Simulation summary

Mo2P3 (P-6m2) was studied in HSE06, where its volume per atom equals 15.2 Å^3/atom.

Ag2Ga2S3Te (C2) was studied in r²SCAN, where its harmonic mean of the directional hole effective masses equals 0.369 mₑ and its ω_max(Γ) of the simulation cell equals 342.9 cm⁻¹.

Zr2PdIn (P4/mmm) was studied in PBEsol, where its heat of formation equals -0.51 eV atom⁻¹.

Within HSEsol, W2TiCr3 (Amm2) is found to have a volume per atom of 13.2 Å^3/atom.

NbSn3S8 (P-3m1) was studied in rVV10, where its D(E) averaged from about 0.4 eV below to about 0.4 eV above EF equals 0.321 states/eV per atom, its GH equals 18.29 GPa, its E_VRH equals 47.15 GPa, its elastic stiffness c11 equals 110.1 GPa, its elastic stiffness c12 equals 39.35 GPa and its elastic stiffness c13 equals 16.29 GPa.

NaLi2MoF6 (R-3) (uniaxially strained by +3% along [0001]) was studied in TASK, where its computed band gap equals 3.66 eV.

BaSrSn2Se6 (Amm2) was studied in MACE-MPA-0 (machine-learned potential), where its heat of formation equals -0.98 eV atom⁻¹.

Within r²SCAN, Mg3WAs3 (Cmcm) is found to have a heat of formation of -0.11 eV atom⁻¹.